1. tetragonal YTi2Ga2 (1 0 0) surface in I4/mmm, No. 139, film thickness 8.0 Å: HSE06 hybrid DFT net moment 0.60 μB/atom
2. TiCoGe in P63mc: GGA-PBEsol (remark: without LO-TO splitting) top optical phonon 285 cm-1
3. orthorhombic AuSn4Sb3 in Pmn21, No. 31: r2SCAN meta-GGA volume 35.0 Å³/atom
4. SrNi2TeO6 in R3, neutral Cu interstitial, 40-atom cell: PBEsol+DMFT largest lasting moment of a d shell in the paramagnet 1.883 μB, largest instantaneous moment of a d shell 1.920 μB
5. tetragonal MnPdNi4 in P4mm, No. 99: MS-B86bl density of states within about 0.4 eV of the Fermi level 0.870 states/eV per atom, spin polarisation near the Fermi level -54.53 %, largest spin moment on one atom 3.783 μB
6. Ta15Nb in Cmmm, Ti substituting for Ta (site 2 of 7), 1 in 45: HSE06 hybrid DFT density of states within about 0.4 eV of the Fermi level 1.093 states/eV per atom
7. tetragonal ordered Ta0.75Nb0.25 in P4/mmm, No. 123: r2SCAN meta-GGA lattice constant a 4.681 Å, lattice constant c 3.300 Å
8. hexagonal Fe2Ge (10-10) surface in P-62m, No. 189, film thickness 5.7 Å: r2SCAN meta-GGA net moment 1.81 μB/atom
9. monoclinic Pb5SSe3Te (0 1 0) surface in Cm, No. 8, film thickness 8.7 Å: r2SCAN+SOC (remark: doubtful: it includes the strain energy of another functional's geometry) surface energy 0.24 J/m2
10. tetragonal Fe5Al4Si in P4/mmm, No. 123: SevenNet-0 (machine-learned potential) lowest optical phonon at the zone centre (negative if imaginary) 65.87 cm⁻¹
11. monoclinic Rb2Li2PbO4 (0 1 0) surface in C2/m, No. 12, film thickness 6.9 Å: r2SCAN meta-GGA ionization energy 4.14 eV
12. tetragonal TiFe2In (1 1 0) surface in P4/mmm, No. 123, film thickness 6.4 Å: r2SCAN+SOC (remark: doubtful) work function 4.48 eV
13. triclinic Mn3Fe6Co2Ni4 in P-1, No. 2: GGA-PBEsol (remark: doubtful) volume 10.3 Å³/atom
14. hexagonal Fe6InGaB in P-6, No. 174: HSE06 hybrid DFT net moment 1.84 μB/atom
15. RhAl2 in P-62m, (10-10) surface, 12.3 Å film: PET-OMat-S (machine-learned potential) surface energy 1.53 J/m2
16. tetragonal Ca3Cu2O4Br2 in I4/mmm, No. 139: r2SCAN+rVV10 density of states within about 0.4 eV of the Fermi level 0.140 states/eV per atom
17. monoclinic YAl2InN4 in C2/m, No. 12: DFT-LDA energy of formation -1.21 eV/atom
18. orthorhombic Ta2SnSe4 (1 0 0) surface in Imm2, No. 44, film thickness 8.5 Å: r2SCAN meta-GGA mean distance to the nearest neighbour 2.588 Å, distance between the film's outermost nuclei 7.591 Å, shortest distance between two atoms 2.488 Å
19. C15 TaV2 in Fd-3m, In substituting for Ta, 1 in 8: r2SCAN meta-GGA lattice constant a 7.126 Å, mean distance from the doped site to its 16 nearest neighbours 3.047 Å, change in volume per atom 1.030 %
20. orthorhombic PtAu (1 0 0) surface in Cmmm, No. 65, film thickness 6.9 Å: vdW-DF3-opt1 density of states within about 0.2 eV of the Fermi level 0.886 states/eV per atom
21. SrY2S3 in P-3m1, (11-20) surface, 5.9 Å film: r2SCAN meta-GGA density of states within about 0.2 eV of the Fermi level 0.477 states/eV per atom
22. triclinic Ba5Sr4Ca4 in P-1, No. 2, point defect Mg_Sr, 1-in-8 replacement: vdW-DF2 (remark: doubtful: it includes the strain energy of another functional's geometry) substitution energy 0.04 eV
23. hexagonal Ti3In3Al2 (10-10) surface in P-62m, No. 189, film thickness 6.4 Å: GGA-PBEsol density of states within about 0.2 eV of the Fermi level 0.937 states/eV per atom
24. monoclinic HfMoZr2Se8 in C2/m, No. 12: rev-vdW-DF2 volume 23.4 Å³/atom